{"formula": "Cu3AsSe4", "sg": "P-43m", "case": "substitutional Br on the Se site (Br_{Se}), 1 in 16", "xc": "optPBE-vdW", "remark": "doubtful: it includes the strain energy of another functional's geometry", "substitution energy E_sub [eV]": -0.62}
{"formula": "La2Sn2O7", "sg": "Fd-3m", "case": "Nb substituting for Sn, 1 in 8", "xc": "r²SCAN", "substitution energy E_sub [eV]": -2.46}
{"formula": "Hf5Si4", "sg": "P4_12_12", "case": "substitutional Sb on the Si site (Sb_{Si}) (site 1 of 2), 1 in 16", "xc": "r²SCAN", "substitution energy E_sub [eV]": 1.18}
{"formula": "Pd8Zn2P", "sg": "P4/mmm", "case": "Cd substituting for Zn, 1 in 8", "xc": "r²SCAN", "substitution energy E_sub [eV]": 0.14}
{"formula": "Pt2B", "sg": "P6_3/mmc", "case": "substitutional Au on the Pt site (Au_{Pt}), 1 in 16", "xc": "AM05", "remark": "doubtful: it includes the strain energy of another functional's geometry", "substitution energy E_sub [eV]": 0.73}
{"formula": "MoP (molybdenum monophosphide)", "sg": "P3m1", "case": "substitutional W on the Mo site (W_{Mo}), 1 in 18", "xc": "r²SCAN", "substitution energy E_sub [eV]": 0.53}
{"formula": "Zr5Te4", "sg": "I4/m", "case": "V substituting for Zr (12-fold site), 1 in 15", "xc": "HSE06", "substitution energy E_sub [eV]": 0.92}
{"formula": "Zr2IBr5", "sg": "Amm2", "case": "substitutional S on the I site (S_{I}), 1 in 4", "xc": "PET-OMAD-S+D3(BJ) (machine-learned potential)", "substitution energy E_sub [eV]": -0.23}
{"formula": "ε-molybdic anhydride", "case": "substitutional Pd on the Mo site (Pd_{Mo}), 1 in 8", "xc": "LDA", "remark": "doubtful: it includes the strain energy of another functional's geometry", "substitution energy E_sub [eV]": 10.12}
{"formula": "β-molybdenum digermanide", "sg": "I4/mmm", "case": "substitutional Sc on the Ge site (Sc_{Ge}), 1 in 18", "xc": "PET-MAD-S 1.6 (machine-learned potential)", "substitution energy E_sub [eV]": -0.83}
{"formula": "Y8P3Te4Se", "sg": "R-3m", "case": "substitutional Lu on the Y site (Lu_{Y}) (next to 3 P and 3 Te), 1 in 16", "xc": "HSE06", "substitution energy E_sub [eV]": 0.36}
{"formula": "Zr2Pd4ZnAl", "sg": "P-3m1", "case": "substitutional Co on the Pd site (Co_{Pd}) (next to 4 Pd, 3 Zn and 4 Zr), 1 in 16", "xc": "AM05", "remark": "doubtful: it includes the strain energy of another functional's geometry", "substitution energy E_sub [eV]": 0.92}